tetragonal Sr2Cu3ZnSn4 (P-4m2)
functional: DFT-r2SCAN
imaginary part of the interband dielectric function at 3 eV: 13
imaginary part of the interband dielectric function at 5 eV: 5.6

TiVCrMn (P4mm)
functional: DFT-r2SCAN
imaginary part of the interband dielectric function at 0.5 eV: 52
imaginary part of the interband dielectric function at 0.75 eV: 39
imaginary part of the interband dielectric function at 1 eV: 27
imaginary part of the interband dielectric function at 1.25 eV: 28
imaginary part of the interband dielectric function at 1.5 eV: 21
imaginary part of the interband dielectric function at 2 eV: 16

tetragonal Ca4LaTe5 (I4/mmm)
functional: r2SCAN+rVV10
imaginary part of the interband dielectric function at 3 eV: 3.1
imaginary part of the interband dielectric function at 5 eV: 8.7

V3N2 (R-3c)
functional: DFT-r2SCAN
imaginary part of the interband dielectric function at 3 eV: 14
imaginary part of the interband dielectric function at 5 eV: 6.4

Mg3AgAu2 (P4/mmm)
functional: DFT-r2SCAN
imaginary part of the interband dielectric function at 3 eV: 2.8
imaginary part of the interband dielectric function at 5 eV: 3.0

La2PtCu3 (Fmmm)
functional: DFT-r2SCAN
imaginary part of the interband dielectric function at 3 eV: 12
imaginary part of the interband dielectric function at 5 eV: 6.0

tetragonal Bi2Cu2InO4S2 (I4/mmm)
functional: r2SCAN+rVV10
imaginary part of the interband dielectric function at 0.5 eV: 9.6
imaginary part of the interband dielectric function at 0.75 eV: 0.48
imaginary part of the interband dielectric function at 1 eV: 0.28
imaginary part of the interband dielectric function at 1.25 eV: 0.35
imaginary part of the interband dielectric function at 1.5 eV: 1.7
imaginary part of the interband dielectric function at 2 eV: 1.2

tetragonal Sr2Pt4CuGe3 (P-4m2)
functional: DFT-r2SCAN
imaginary part of the interband dielectric function at 0.5 eV: 74
imaginary part of the interband dielectric function at 0.75 eV: 38
imaginary part of the interband dielectric function at 1 eV: 23
imaginary part of the interband dielectric function at 1.25 eV: 19
imaginary part of the interband dielectric function at 1.5 eV: 18
imaginary part of the interband dielectric function at 2 eV: 11

monoclinic Ba2Pd6PtGe (C2/m)
functional: DFT-r2SCAN
imaginary part of the interband dielectric function at 0.5 eV: 41
imaginary part of the interband dielectric function at 0.75 eV: 30
imaginary part of the interband dielectric function at 1 eV: 22
imaginary part of the interband dielectric function at 1.25 eV: 21
imaginary part of the interband dielectric function at 1.5 eV: 23
imaginary part of the interband dielectric function at 2 eV: 21

orthorhombic Sr3Mg3Ga8 (Immm)
functional: DFT-r2SCAN
imaginary part of the interband dielectric function at 3 eV: 17
imaginary part of the interband dielectric function at 5 eV: 4.1

tetragonal CaZn2GaAl (I-4m2)
functional: DFT-r2SCAN
imaginary part of the interband dielectric function at 3 eV: 18
imaginary part of the interband dielectric function at 5 eV: 4.9

tetragonal YTiGe (I4/mmm)
functional: DFT-r2SCAN
imaginary part of the interband dielectric function at 0.5 eV: 23
imaginary part of the interband dielectric function at 0.75 eV: 23
imaginary part of the interband dielectric function at 1 eV: 19
imaginary part of the interband dielectric function at 1.25 eV: 15
imaginary part of the interband dielectric function at 1.5 eV: 16
imaginary part of the interband dielectric function at 2 eV: 19

rhombohedral LaNi2RuGa4 (R-3m)
functional: DFT-r2SCAN
imaginary part of the interband dielectric function at 0.5 eV: 20
imaginary part of the interband dielectric function at 0.75 eV: 27
imaginary part of the interband dielectric function at 1 eV: 34
imaginary part of the interband dielectric function at 1.25 eV: 23
imaginary part of the interband dielectric function at 1.5 eV: 22
imaginary part of the interband dielectric function at 2 eV: 17

hexagonal Ni12Pt2Si7 (P-6)
functional: DFT-r2SCAN
imaginary part of the interband dielectric function at 0.5 eV: 35
imaginary part of the interband dielectric function at 0.75 eV: 24
imaginary part of the interband dielectric function at 1 eV: 28
imaginary part of the interband dielectric function at 1.25 eV: 24
imaginary part of the interband dielectric function at 1.5 eV: 21
imaginary part of the interband dielectric function at 2 eV: 19

CrPd2Pt (P4/mmm)
functional: DFT-r2SCAN
imaginary part of the interband dielectric function at 3 eV: 12
imaginary part of the interband dielectric function at 5 eV: 6.8

VNi6Zn (P4/mmm)
functional: DFT-r2SCAN
imaginary part of the interband dielectric function at 3 eV: 14
imaginary part of the interband dielectric function at 5 eV: 5.8

hexagonal ThRh2Ga (P63/mmc)
functional: DFT-r2SCAN
imaginary part of the interband dielectric function at 3 eV: 12
imaginary part of the interband dielectric function at 5 eV: 11

alpha-Ta2C (P-3m1)
functional: DFT-r2SCAN
imaginary part of the interband dielectric function at 0.5 eV: 37
imaginary part of the interband dielectric function at 0.75 eV: 42
imaginary part of the interband dielectric function at 1 eV: 36
imaginary part of the interband dielectric function at 1.25 eV: 29
imaginary part of the interband dielectric function at 1.5 eV: 24
imaginary part of the interband dielectric function at 2 eV: 20

cubic MgZrNiIr (F-43m)
functional: DFT-r2SCAN
imaginary part of the interband dielectric function at 0.5 eV: 68
imaginary part of the interband dielectric function at 0.75 eV: 56
imaginary part of the interband dielectric function at 1 eV: 36
imaginary part of the interband dielectric function at 1.25 eV: 15
imaginary part of the interband dielectric function at 1.5 eV: 11
imaginary part of the interband dielectric function at 2 eV: 9.3

orthorhombic HoNiGa2 (Cmcm)
functional: DFT-r2SCAN
imaginary part of the interband dielectric function at 0.5 eV: 44
imaginary part of the interband dielectric function at 0.75 eV: 27
imaginary part of the interband dielectric function at 1 eV: 21
imaginary part of the interband dielectric function at 1.25 eV: 24
imaginary part of the interband dielectric function at 1.5 eV: 27
imaginary part of the interband dielectric function at 2 eV: 22

cubic SrYIr4 (F-43m)
functional: DFT-r2SCAN
imaginary part of the interband dielectric function at 0.5 eV: 51
imaginary part of the interband dielectric function at 0.75 eV: 61
imaginary part of the interband dielectric function at 1 eV: 49
imaginary part of the interband dielectric function at 1.25 eV: 55
imaginary part of the interband dielectric function at 1.5 eV: 68
imaginary part of the interband dielectric function at 2 eV: 35

orthorhombic La3IrAg2 (Cmmm)
functional: DFT-r2SCAN
imaginary part of the interband dielectric function at 3 eV: 10
imaginary part of the interband dielectric function at 5 eV: 7.3

rhombohedral Ag6Al (R-3)
functional: DFT-r2SCAN
imaginary part of the interband dielectric function at 0.5 eV: 56
imaginary part of the interband dielectric function at 0.75 eV: 46
imaginary part of the interband dielectric function at 1 eV: 19
imaginary part of the interband dielectric function at 1.25 eV: 9.5
imaginary part of the interband dielectric function at 1.5 eV: 5.7
imaginary part of the interband dielectric function at 2 eV: 2.7

monoclinic ScAu8Zn2 (C2/m)
functional: DFT-r2SCAN
imaginary part of the interband dielectric function at 3 eV: 11
imaginary part of the interband dielectric function at 5 eV: 5.8